isolated system of one neutral silicon atom and one neutral molybdenum atom, lowest-energy electronic solution found, interaction potential in units of the bare nucleus–nucleus Coulomb energy
functional: scalar-relativistic r²SCAN
remark: not checked against measurements
screening function at r = 1.8 Å: 4.7e-05
screening function at r = 2 Å: -0.000384
screening function at r = 2.2 Å: -0.000541

reconstructed fluorinated rutile TiO2(110) surface with terminal and bridging F, after adsorption of 7.0 HF/nm², 1.15 nm^2 surface supercell
functional: r²SCAN+rVV10
remark: a rebuilt layer, which a real surface needn't reach; sensitive to the slab's thickness
Ev of the slab's upper half relative to E_vac: -8.84 eV
local LUMO energy in the slab's upper half (vacuum level as zero): -5.62 eV

gas-phase reaction ZnMe(GeH3) → ZnMe + GeH3
functional: CCSD(T)//PBE0-D3(BJ)
bond dissociation enthalpy at 298 K: 293.6 kJ mol⁻¹

reaction of Ge(OH)3-Cl with F⁻ in water that breaks the Ge–Cl bond, associative attack at 1 molar etchant, with 3 more water molecules included explicitly
functional: DLPNO-CCSD(T)/CBS//B3LYP-D4 plus ωB97M-V/SMD solvation
remark: this method missed its lab check; the change with temperature is unreliable
base-10 logarithm of the per-bond Eyring rate in s⁻¹ at 80 °C and an etchant concentration of 1 mol L⁻¹: 6.9

bare Cu2O(111), ordered monolayer of the sulfonic acid C8H18O3S (R-SO3H → RSO3* + H*, R = octyl, H* on a surface anion), 4.84 molecules per nm², 3 per cell
functional: BEEF-vdW on rev-vdW-DF2 geometries
remark: not checked against measurements; a non-stoichiometric surface may be more stable; not every molecule is bonded to the surface; protons moved, so the layer isn't quite the equation's product; includes a rearrangement of the surface
reaction energy per molecule relative to the uncoated surface and gas-phase molecules (negative = favorable): -1.92 eV

product complex of the gas-phase reaction RuCp2 + SiCl(OSiH3)3 → RuCpCl + Si(OSiH3)3(cyclo[CHCHCHCHCH]), singlet; second reactant: a molecular model of a chloride; surface modeled: silica
functional: ωB97X-D3(BJ)
Ru–C distance (bond broken in the reaction): 5.10 Å
Mayer bond order of the Ru–C bond broken in the reaction: 0.00
Si–Cl distance (bond broken in the reaction): 3.60 Å
Mayer bond order of the Si–Cl bond broken in the reaction: 0.06
Ru–Cl distance (bond formed in the reaction): 2.37 Å
ruthenium-chlorine bond order from Mayer analysis for the bond that the reaction forms: 0.71

W5Si3 [I4/mcm], antisite disorder, long-range order parameter 0.76, where 1 is ordered and 0 random
functional: r²SCAN on PBEsol geometries
approximate percentage of the projected density of states at EF on Si atoms: 4 %
approximate percentage of the projected density of states at EF on W atoms: 96 %

clean TiN(100), (dimethylamino)trimethylsilane adsorbed, simulation cell cross-section 1.16 nm²
functional: r²SCAN+rVV10
Δμz of the cell on adsorption, with z along the outward normal and positive meaning positive end outward: 0.44 e Å
Δφ on adsorption: -0.70 eV
vibrational zero-point term in the adsorption energy: 0.06 eV
harmonic adsorption entropy at 250 °C and 1 bar: -215 J/(mol K)

the second transition state in the aqueous cleavage of the Si-O bond of Si(CH3)2(CH2OC(O)(C(CH3)(=CH2)))-OCH3 by acid hydrolysis with H3O⁺, 3 further explicit waters, etchant at 1 mol/L, associative path; at this point: Si-O breaks and H transfer
functional: ωB97M-V/SMD//B3LYP-D4
Si–O(leaving group) Wiberg bond index: 0.13
q_IAO(central Si): 1.51 e
intrinsic atomic orbital (IAO) charge of the departing oxygen: -0.61 e

otherwise H-saturated Si(110) surface, band of the bend of SiH bonded to Ge and two Si (2 modes per cell) at the reacting site before the step SiH2Cl2(g) → SiH2Cl* + Cl* (at two bonded surface atoms (bare Ge and bare Ge)), supercell cross-section 1.3 nm²
functional: r²SCAN+rVV10
remark: not checked against measurements; this method's intensities are noisy on Si and Ge, and weak ones by twofold or more
IR intensity per cell from the dynamic dipole normal to the surface: 1.8 km/mol

O-O dimer formed by self-trapped holes (peroxide, defect charge +2) in an amorphous oxide with cation ratio In:Ga:Zn = 1:1:2, within a few Å of an O site at EV, original Zn–O bond distances 1.83/1.91/1.92 Å, EF = EC, relative to the defect-free film
functional: HSE06
remark: a learned potential made the glass; not checked against measurements, and a related check on crystals missed; one site in one model
formation energy of the defect in the +2 charge state: 3.75 eV

amorphous In-Ga-Zn oxide (In:Ga:Zn = 4:2:3), O atom (neighbours Ga at 1.90 Å (which has 4 O), Ga at 1.99 Å (4 O), In at 2.19 Å (5 O), In at 2.54 Å (5 O); 2.11 Å from the defect) at an O vacancy (charge +2; the missing O was bonded to 3 In; nearest metals In at 2.3 Å, In at 2.4 Å, In at 2.7 Å, Ga at 3.0 Å and Zn at 3.1 Å)
functional: r²SCAN with a full core hole
remark: such values missed their lab check; a learned potential made the glass; includes a lasting rearrangement of the glass
O K-edge absorption onset shift relative to the same atom without the defect: -0.69 eV
O K-edge absorption centroid shift relative to the same atom without the defect: -0.08 eV

gas-phase dissociative ionization e⁻ + Mo(iPr)Cl5 → MoCl5 + iPr⁺ + 2 e⁻
functional: r²SCAN-D4//ωB97X-D3(BJ)
remark: not checked against measurements
reaction threshold energy from thermochemistry at 0 K: 7.87 eV

bare Ru(0001) slab, reaction RuCp2 → C10H9Ru* + H* (by C-H scission; RuCp2 = bis(cyclopentadienyl)ruthenium) at a full inhibitor layer of butylphosphonic acid (bound by BuPO3H2 → PC4H10O3* + ½ H2; 5.7 per nm²), lateral cell area 1.57 nm², under 10 Pa of gas
functional: transition-state theory on r²SCAN+rVV10
remark: not checked against measurements; a structure isn't fully relaxed; an inhibitor lifts off the surface, over an unknown barrier; from a constrained structure, not a true saddle; includes a rearrangement of the surface; the inhibitors move aside, over an unknown barrier; the reference layer relaxed to a lower form; with estimated vibrations
Ea(from adsorbed state, 250 °C) in the Arrhenius rate law: 5.06 eV
log10 of the frequency factor for reaction of the adsorbed molecule in s⁻¹ at 250 °C: 12.1
log10(k/s⁻¹) from the adsorbed state at 250 °C: -36.7
decadic logarithm of the reaction probability per incident molecule at 250 °C: -47.6

gas-phase reaction WCl5 + cyclo[OSiH2OSiH2] → W(OSiH2OSiH2Cl)Cl4, second reactant: a molecular model of a siloxane ring of two Si; surface modeled: silica
functional: ωB97X-D3(BJ)
W···Cl distance for the cleaved bond in the product: 5.42 Å
Mayer bond order between the formerly bonded W and Cl atoms in the product: 0.00
W-O distance in the product (new bond): 1.80 Å
MBO(W–O) for the new bond in the product: 1.25
Si-Cl distance in the product (new bond): 2.04 Å
MBO(Si–Cl) for the new bond in the product: 1.16

chlorine-terminated m-HfO2(-111) with a Cl surface density of 9.2 nm⁻², ligand transfer Cl* + Zn(C2H5)2 → C2H5* + ZnCl(C2H5), which hands C2H5 to a top Hf atom (originally bonded to 4 O and 3 Cl), 1.31 nm^2 surface supercell
functional: HSE06-D3(BJ)//r²SCAN+rVV10
remark: r2SCAN+rVV10 missed its lab check on barriers; a lower path may exist; includes the strain of a crowded layer; the product has a lower form; the products lie above the transition state; the saddle covers only part of the step
max_(i<j) (Ej − Ei) along the reaction path, including desorption: 1.54 eV